Calculations on fluorite CdF2 (under biaxial strain of +1.6% in the (001) plane) with DFT (PBEsol) yield an energy relative to the unstrained cell of 3.408 meV/atom and a mean in-plane stress, positive in tension of 3.104 GPa. With revPBE, we obtain for ZnTe (No. 216) (under biaxial strain of +0.8% in the (001) plane) an energy relative to the unstrained cell of 0.686 meV/atom and a mean in-plane stress, positive in tension of 0.458 GPa. Calculations on B2 ZrRu (+3% equibiaxial strain in (001), other strain components zero) with PET-MAD-S 1.6 (machine-learned potential) yield an energy relative to the unstrained cell of 34.68 meV/atom and a mean in-plane stress, positive in tension of 9.847 GPa. With SevenNet-0 (machine-learned potential), we obtain for Rb (Im-3m) (-1.6% biaxial strain in the (001) plane) (remark: doubtful: the cell may not be fully relaxed) an energy relative to the unstrained cell of 0.000 meV/atom and a mean in-plane stress, positive in tension of 0.000 GPa. With r2SCAN+D3(BJ), we obtain for 2H-SnS2 (under biaxial strain of -0.5% in the (0001) plane) an energy relative to the unstrained cell of 0.719 meV/atom and a mean in-plane stress, positive in tension of -0.837 GPa. With GFN1-xTB (tight binding), we obtain for Ge3Si (P-4m2) (+3% biaxial strain in the (001) plane) an energy relative to the unstrained cell of 13.72 meV/atom and a mean in-plane stress, positive in tension of 2.970 GPa. With DFT (LDA), we obtain for rock-salt CaS (+2.4% equibiaxial strain in (001), other strain components zero) an energy relative to the unstrained cell of 12.96 meV/atom and a mean in-plane stress, positive in tension of 3.721 GPa. With DFT (PBEsol), we obtain for BaCu2S2 (I4/mmm) (+3% biaxial strain in the (001) plane, other dimensions held) an energy relative to the unstrained cell of 16.30 meV/atom and a mean in-plane stress, positive in tension of 4.560 GPa. Calculations on NaNO2 (No. 44) (under biaxial strain of -0.5% in the (010) plane) with DFT (r2SCAN) yield an energy relative to the unstrained cell of 0.237 meV/atom and a mean in-plane stress, positive in tension of -0.277 GPa. Calculations on cubic perovskite CsCdF3 (No. 221) (under biaxial strain of +1% in the (001) plane) with DFT (LDA) yield an energy relative to the unstrained cell of 1.672 meV/atom and a mean in-plane stress, positive in tension of 1.572 GPa. With MACE-MPA-0 (machine-learned potential), we obtain for Ti2Cd (No. 139) (under biaxial strain of -0.8% in the (001) plane) an energy relative to the unstrained cell of 1.010 meV/atom and a mean in-plane stress, positive in tension of -1.131 GPa. Calculations on GaAlP2 (P3m1) (+2% biaxial strain in the (0001) plane) with DFT (r2SCAN) yield an energy relative to the unstrained cell of 10.26 meV/atom and a mean in-plane stress, positive in tension of 3.898 GPa. With PET-OMat-S (machine-learned potential), we obtain for TiSiO4 (No. 119) (+1.2% uniaxial strain parallel to [110]) an energy relative to the unstrained cell of 0.983 meV/atom and a uniaxial stress, positive in tension of 2.570 GPa. Calculations on galena (PbS) (No. 225) (under biaxial strain of +3.6% in the (001) plane) with DFT (r2SCAN) yield an energy relative to the unstrained cell of 28.05 meV/atom and a mean in-plane stress, positive in tension of 4.297 GPa. Calculations on zinc-blende CdTe (No. 216) (under biaxial strain of +1.2% in the (001) plane) with Stillinger-Weber (force field) yield an energy relative to the unstrained cell of 1.876 meV/atom and a mean in-plane stress, positive in tension of 0.729 GPa. Calculations on zinc-blende AlP (F-43m) (+2% biaxial strain in the (001) plane, other dimensions held) with MACE-MPA-0 (machine-learned potential) yield an energy relative to the unstrained cell of 10.50 meV/atom and a mean in-plane stress, positive in tension of 3.931 GPa.